## Nb8Ru (space group I4/mmm)
isotropic Eliashberg theory in PBEsol results
superconducting Tc within the isotropic approximation to Eliashberg theory: 3.0 K

## TiVC2 (space group R-3m)
isotropic Eliashberg theory in PBEsol results
superconducting Tc within the isotropic approximation to Eliashberg theory: 2.5 K

## Ba2Cd6Ge3 (space group P-62m)
isotropic Eliashberg theory in r2SCAN results
superconducting Tc within the isotropic approximation to Eliashberg theory: 0.3 K

## Hf2Sn (space group P63/mmc), spin-orbit: if heavy
Eliashberg theory (on r2SCAN's linear response, with PBEsol's spin-orbit correction) results
superconducting Tc within the isotropic approximation to Eliashberg theory: 0.0 K
anisotropic Eliashberg Tc (r2SCAN, with any spin-orbit correction): 0.0 K
EPC constant λ: 0.17
logarithmic moment ω_log of the Eliashberg spectral function at the r2SCAN level, after any spin-orbit correction: 12.0 meV
r2SCAN electronic specific heat coefficient γ, including any spin-orbit correction: 2.07 mJ/(mol K²)
λ⟨ω²⟩ (r2SCAN, with any SOC correction): 30 meV²